DFT results

ωB97M-V//r2SCAN+rVV10 predicts that the reaction OH* + CF3COOH → O2CCF3* + H2O (surface group's replacement) on hydroxylated monoclinic HfO2(-111) surface with terminal and bridging OH densities of 2.3 and 2.3 nm⁻², respectively (1.31 nm² slab cell) (remark: not checked against measurements; a barrierless path may exist; a higher saddle may lie on the way; the saddle covers only a later part of the step; the saddle covers only part of the step; the saddle may be that of another motion) has a reverse reaction barrier relative to the adsorbed product state of 0.31 eV. r2SCAN+rVV10 predicts that the band of the bend of OH bonded to Si (mixed with the Si-O stretch of OH bonded to Si; motion of the slab's own bonds; one mode per cell) at the reacting site before the step O-H* + Ir(EtCp)(cod) → O-Ir(cod)* + EtCpH (cod = 1,5-cyclooctadiene) on α-cristobalite SiO2(101) with 4.9 single silanols per nm² (1.6 nm² cell) has a share of the assigned vibration in the band of 61 %. HSE06 ΔSCF gives an O atom (bonded to 4 Ga at 1.91 to 2.08 Å; 0.2 Å from the defect's centre; 1.4 Å into the GaN from the interface at the Ga face (0001) of GaN) at an N vacancy (charge +3; 1.3 Å into the GaN from the interface at the Ga face (0001) of GaN) in a stack of SiO2/GaN stack with interfaces on the polar GaN faces (remark: atoms' shifts narrowly missed their lab check; one small model of the interface; includes a wider rearrangement of the stack; atoms move off their sites; not converged with the cell's size) an O 1s core-level shift relative to the same atom in the defect-free structure of 2.89 eV. r2SCAN+rVV10 gives the reaction C2H5* + H* → C2H6(g) (recombinative desorption) at two bonded surface atoms (Ga-C2H5 and Sb-H) on otherwise clean GaSb(110) surface (1.58 nm² slab cell) a transition-state Bader charge of the reacting Sb atom of -0.21 e, a transition-state Bader charge of the reacting Ga atom of 0.58 e, a transition-state Bader charge of the reacting H atom of -0.12 e and a transition-state Bader charge of the reacting C atom of -0.31 e.